First-principles data

tetragonal In2SnSe [I-42d, tetragonal]; DFT (PBEsol); volume 32.3 Å³ per atom
tetragonal BaPt2Zn2 [I4/mmm, tetragonal], V_Ba^{×}, 25-atom cell; r2SCAN+SOC; density of states within about 0.4 eV of the Fermi level 0.362 states/eV per atom
monoclinic TiTa2Nb6 [C2/m, monoclinic], V_Ta^{×}, 36-atom cell; DFT (PBEsol); density of states within about 0.4 eV of the Fermi level 1.370 states/eV per atom
trigonal Ga3Al3P4As2 [P3m1, trigonal], V_P^{×} (site 1 of 4), 48-atom cell; hybrid DFT (HSE06) (remark: doubtful); calculated widest gap near the Fermi level 0.482 eV; net spin moment of the cell 0.500 μB; largest spin moment on one atom 0.060 μB